According to ωB97M-V/SMD//B3LYP-D4, the aqueous cleavage of the Ga-As bond of Ga(OH)2(H2O)-AsH2 (a cluster model of GaAs) by OH⁻ (4 further explicit waters, etchant at 1 mol/L, hydrolysis) (remark: this method missed its lab check; includes the metal's uptake of water; the metal may hold too few waters) has a free energy of the pre-reaction complex with respect to the isolated reactants at 25 °C of -50.4 kJ mol⁻¹, a Gibbs energy of the intermediate relative to the separated reactants (with the bond broken and no new group other than water on the metal, 25 °C) of 21.0 kJ/mol, a relative Gibbs energy of TS2 (hydrogen transfer, 25 °C, separated reactants as zero) of 25.5 kJ mol⁻¹ and a ΔG of the product complex vs. separated reactants (25 °C) of -47.3 kJ mol⁻¹.

At the PBE0-D3(BJ)/SMD//B3LYP-D4 level, the reaction of NbO(OH)₂-NHNbO(OH)₂ (a model cluster for the oxidized niobium nitride surface) with H₂O₂ in water that breaks the Nb–N bond without O–O cleavage (3 additional explicit waters, etchant concentration 1 mol/L, via initial coordination of the entering group to the metal) (remark: this method missed its lab check; includes the metal's uptake of water; the metal may hold too few waters; forms with a further bridge, which can be much lower, were left out) shows a free energy of the pre-reaction complex with respect to the isolated reactants at 25 °C of -45.5 kJ mol⁻¹, a G(TS1) − G(separated reactants) for Nb–O formation at 25 °C of -38.8 kJ mol⁻¹, a G(first intermediate) − G(separated reactants) at 25 °C (intermediate with the bond intact and a new non-water group on the metal) of -46.0 kJ mol⁻¹, a ΔG(IM2) relative to isolated reactants (bond unbroken, new metal-bound group other than H₂O, T = 25 °C) of -37.2 kJ mol⁻¹ and a ΔG of the product complex vs. separated reactants (25 °C) of -131.0 kJ mol⁻¹.

At the ωB97M-V/C-PCM//B3LYP-D4 level, the oxidation of the Ge–Si bond in SiGe (modeled as a GeH₂(SiH₃)-SiH₃ cluster) by H₂O₂ together with F⁻ in aqueous solution (3 more explicit waters, c(etchant) = 1 mol/L, etchant preassembled, oxidation in multiple steps) (remark: this method missed its lab check) shows a free energy of the pre-reaction complex with respect to the isolated reactants at 25 °C of 37.0 kJ mol⁻¹, a G(TS1) − G(separated reactants) for Si–F formation at 25 °C of 43.9 kJ mol⁻¹, a G(INT1) − G(separated reactants) at 25 °C with the bond intact of 35.2 kJ mol⁻¹, a ΔG_TS2 relative to the free reactants (Ge-Si breaking, T = 25 °C) of 48.2 kJ mol⁻¹, a G(INT2) − G(separated reactants) at 25 °C (bond cleaved, no new bond in its place) of 44.9 kJ mol⁻¹ and a Gibbs energy of the third intermediate relative to the separated reactants (with the bond broken and nothing in its place, 25 °C) of 40.0 kJ/mol.

At the r2SCAN-D4/SMD//B3LYP-D4 level, the wet-etch reaction in which aqueous F⁻ breaks the Si-Si bond of silicon modeled as a Si(OH)₃-SiH₃ cluster (associative pathway, 4 additional explicit waters, etchant concentration 1 mol/L) (remark: this method missed its lab check) shows a free energy of the pre-reaction complex with respect to the isolated reactants at 25 °C of 0.7 kJ mol⁻¹, a G(TS1) − G(separated reactants) for Si–F formation at 25 °C of 37.3 kJ mol⁻¹, a relative free energy ΔG of the adduct IM1 at 25 °C (separated reactants taken as zero) of 19.5 kJ mol⁻¹, a Gibbs free energy ΔG at 25 °C of the second transition state, in which the Si–Si bond breaks, referenced to infinitely separated reactants of 40.8 kJ mol⁻¹, a ΔG(separated reactants → Int2) at 25 °C, with the bond cleaved and a new substituent on the central atom of 7.4 kJ mol⁻¹ and a Gibbs free energy of TS3 (H transfer) relative to the separated reactants at 25 °C of 3.3 kJ mol⁻¹.

According to ωB97M-V/C-PCM//B3LYP-D4, the aqueous cleavage of the P-F bond of [PH(O)2-F]⁻ by OH⁻ (3 further explicit waters, etchant at 1 mol/L, direct path with no adduct) (remark: this method missed its lab check; continuum solvation is poor at so high a charge) has a free energy of the pre-reaction complex with respect to the isolated reactants at 25 °C of 28.3 kJ mol⁻¹, a relative free energy of the TS (P-O formation and P-F cleavage, separated reactants = 0, 25 °C) of 87.4 kJ mol⁻¹ and a ΔG of the product complex vs. separated reactants (25 °C) of -41.5 kJ mol⁻¹.

At the LC-ωPBE-D3(BJ)/SMD//B3LYP-D4 level, the aqueous cleavage of the Y-O bond of Y(OH)F(H2O)-OY(OH)2(H2O) (a cluster model of Y2O3) by F⁻ (3 further explicit waters, etchant at 1 mol/L, a path on which the metal first binds the new group) (remark: this method missed its lab check; includes the metal's uptake of water; the metal may hold too few waters; forms with a further bridge, which can be much lower, were left out) shows a free energy of the pre-reaction complex with respect to the isolated reactants at 25 °C of -25.3 kJ mol⁻¹, a G(TS1) − G(separated reactants) for Y–F formation at 25 °C of -11.6 kJ mol⁻¹, a Gibbs free energy change from the separated reactants to the bond-intact intermediate bearing a new non-water ligand on the metal center at 25 °C of -66.9 kJ mol⁻¹, a ΔG_TS2 relative to the free reactants (Y-O breaking, T = 25 °C) of -26.1 kJ mol⁻¹ and a ΔG of the product complex vs. separated reactants (25 °C) of -30.3 kJ mol⁻¹.

At the ωB97M-V/C-PCM//B3LYP-D4 level, the aqueous oxidation of the Si-Si bond of Si(SiH3)(OH)2-SiH3 (a cluster model of silicon) by H2O2 with H3O⁺ (3 more explicit waters, c(etchant) = 1 mol/L, etchant preassembled, oxidation in multiple steps) (remark: this method missed its lab check) shows a free energy of the pre-reaction complex with respect to the isolated reactants at 25 °C of 5.9 kJ mol⁻¹, a Gibbs free energy change for forming the intermediate adduct from the separated reactants at 25 °C of 51.5 kJ mol⁻¹, a Gibbs free energy change from the free reactants to the second transition state (Si–O bond forms as the Si–Si and O–O bonds break, with 3 hydrogen transfers) at 25 °C of 89.6 kJ mol⁻¹ and a ΔG of the product complex vs. separated reactants (25 °C) of -552.7 kJ mol⁻¹.

According to ωB97M-V/C-PCM//B3LYP-D4, the aqueous cleavage of the Si-F bond of SiF3-F by HO2⁻ (keeping its O-O bond) (associative pathway, 3 additional explicit waters, etchant concentration 1 mol/L) (remark: this method missed its lab check) has a free energy of the pre-reaction complex with respect to the isolated reactants at 25 °C of 25.5 kJ mol⁻¹, a relative free energy ΔG of the adduct IM1 at 25 °C (separated reactants taken as zero) of -89.7 kJ mol⁻¹, a free energy of the second transition state (formation of the Si–O bond) relative to the isolated reactants at 25 °C of -74.6 kJ mol⁻¹, a ΔG of the second intermediate vs. separated reactants (adduct, 25 °C) of -89.2 kJ mol⁻¹, a ΔG(separated reactants → TS3) at 25 °C with 3 H transfers in TS3 of -56.4 kJ mol⁻¹ and an Int3 adduct free energy vs. free reactants (25 °C) of -91.2 kJ mol⁻¹.

At the ωB97M-V/SMD//B3LYP-D4 level, the reaction of the F⁻ anion with SiH₃–GeH₃ (model compound for SiGe) that cleaves the Si–Ge linkage in water (associative pathway, 3 additional explicit waters, etchant concentration 1 mol/L) (remark: this method missed its lab check) shows a free energy of the pre-reaction complex with respect to the isolated reactants at 25 °C of 35.8 kJ mol⁻¹, a G(TS1) − G(separated reactants) for Si–F formation at 25 °C of 54.2 kJ mol⁻¹, a relative free energy ΔG of the adduct IM1 at 25 °C (separated reactants taken as zero) of 44.5 kJ mol⁻¹, a ΔG(separated reactants → Int2) at 25 °C, with the bond cleaved and a new substituent on the central atom of 59.5 kJ mol⁻¹, a ΔG(isolated reactants → IM3) at 25 °C (bond broken and new group on the center in IM3) of 56.4 kJ mol⁻¹ and a G_rel of the 4th TS (H transfer, 25 °C, zero at separated reactants) of 71.6 kJ mol⁻¹.

According to r2SCAN-D4/SMD//B3LYP-D4, Si–N bond cleavage in SiH(NH₂)₂-NHSiH₃ (H-rich nitride or polysilazane model cluster) via acidic hydrolysis with aqueous H₃O⁺ (associative pathway, 3 additional explicit waters, etchant concentration 1 mol/L) (remark: this method missed its lab check) has a free energy of the pre-reaction complex with respect to the isolated reactants at 25 °C of -15.4 kJ mol⁻¹, a G(TS1) − G(separated reactants) for Si–O formation at 25 °C of -0.9 kJ mol⁻¹, a relative free energy ΔG of the adduct IM1 at 25 °C (separated reactants taken as zero) of -27.6 kJ mol⁻¹, a ΔG of the second intermediate vs. separated reactants (adduct, 25 °C) of -10.4 kJ mol⁻¹, an Int3 adduct free energy vs. free reactants (25 °C) of -75.0 kJ mol⁻¹ and a ΔG(TS4) vs. separated reactants (Si-O formation, 25 °C) of -33.7 kJ mol⁻¹.

According to PBE0-D3(BJ)/SMD//B3LYP-D4, the aqueous oxidation of the Si-Si bond of Si(OH)3-SiH3 (a cluster model of silicon) by Br2 (3 further explicit waters, etchant at 1 mol/L, one-step oxidation) (remark: this method missed its lab check; a structure keeps a stray imaginary mode) has a free energy of the pre-reaction complex with respect to the isolated reactants at 25 °C of 19.3 kJ mol⁻¹.

According to LC-ωPBE-D3(BJ)/SMD//B3LYP-D4, Sn-O bond breaking by acid hydrolysis (H₃O⁺, aqueous) in the Sn(OH)₃-OSn(OH)₃ cluster model of SnO₂ (with 4 extra water molecules treated explicitly, 1 mol L⁻¹ etchant, via hydrolysis) (remark: this method missed its lab check; includes the metal's uptake of water; the metal may hold too few waters; forms with a further bridge, which can be much lower, were left out) has a free energy of the pre-reaction complex with respect to the isolated reactants at 25 °C of -77.5 kJ mol⁻¹, a G(TS) − ΣG(isolated reactants) for Sn–O bond cleavage at 25 °C of -32.6 kJ mol⁻¹ and a ΔG of the product complex vs. separated reactants (25 °C) of -66.9 kJ mol⁻¹.

According to LC-ωPBE-D3(BJ)/SMD//B3LYP-D4, the aqueous cleavage of the Si-Cl bond of Si(OSiH3)2(OH)-Cl (a cluster model of SiO2 with leftover Cl) by F⁻ (associative pathway, 3 additional explicit waters, etchant concentration 1 mol/L) (remark: this method missed its lab check) has a free energy of the pre-reaction complex with respect to the isolated reactants at 25 °C of 24.4 kJ mol⁻¹, a G(TS1) − G(separated reactants) for Si–F formation at 25 °C of 36.1 kJ mol⁻¹, a Gibbs free energy change for forming the intermediate adduct from the separated reactants at 25 °C of 1.4 kJ mol⁻¹, a ΔG_TS2 relative to the free reactants (Si-Cl breaking, T = 25 °C) of 9.4 kJ mol⁻¹ and a ΔG of the product complex vs. separated reactants (25 °C) of -40.2 kJ mol⁻¹.

According to LC-ωPBE-D3(BJ)/SMD//B3LYP-D4, the aqueous cleavage of the Si-O bond of Si(OH)-O at a corner of the cube Si8O12, whose other corners bear H (a cluster model of SiO2) by water (3 further explicit waters, in pure water, associative path) (remark: this method missed its lab check) has a free energy of the pre-reaction complex with respect to the isolated reactants at 25 °C of 12.5 kJ mol⁻¹, a G(TS1) − G(separated reactants) for Si–O formation at 25 °C of 59.0 kJ mol⁻¹, a Gibbs free energy change for forming the intermediate adduct from the separated reactants at 25 °C of 57.4 kJ mol⁻¹, a free energy at 25 °C of the transition state TS2 for Si–O cleavage with 4-fold H transfer relative to the reactants at infinite separation of 96.0 kJ mol⁻¹ and a ΔG of the product complex vs. separated reactants (25 °C) of 19.3 kJ mol⁻¹.

At the DLPNO-CCSD(T)/CBS//B3LYP-D4 plus ωB97M-V/SMD solvation level, the aqueous hydrolysis of the silicon model compound Si(SiH₃)₂(OH)-SiH₃ at the Si-Si bond (3 additional explicit water molecules, pure water, associative mechanism) (remark: this method missed its lab check) shows a free energy of the pre-reaction complex with respect to the isolated reactants at 25 °C of 14.5 kJ mol⁻¹, a G(TS1) − ΣG(isolated reactants) at 25 °C (Si–O bond formation and 2 H transfers) of 110.8 kJ mol⁻¹, a Gibbs free energy change for forming the intermediate adduct from the separated reactants at 25 °C of 110.3 kJ mol⁻¹, a free energy of the second transition state (Si–Si bond breaking, 2 hydrogen transfers) with respect to the isolated reactants at 25 °C of 119.2 kJ mol⁻¹ and a ΔG of the product complex vs. separated reactants (25 °C) of -69.9 kJ mol⁻¹.

According to ωB97M-V/SMD//B3LYP-D4, the reaction in which H₂O₂ oxidizes the Si-Si bond of the silicon model cluster Si(SiH₃)₂(OH)-SiH₃ in water (extra explicit H2O: 6, etchant: 1 mol/L, reaction type: multistep oxidation) (remark: this method missed its lab check) has a free energy of the pre-reaction complex with respect to the isolated reactants at 25 °C of 19.9 kJ mol⁻¹, a G(TS1) − ΣG(isolated reactants) at 25 °C (Si–O bond formation and 2 H transfers) of 81.0 kJ mol⁻¹, a Gibbs free energy change for forming the intermediate adduct from the separated reactants at 25 °C of 77.4 kJ mol⁻¹, a Gibbs free energy change from the free reactants to the second transition state (Si–O bond forms as the Si–Si and O–O bonds break, with 2 hydrogen transfers) at 25 °C of 87.7 kJ mol⁻¹ and a ΔG of the product complex vs. separated reactants (25 °C) of -499.4 kJ mol⁻¹.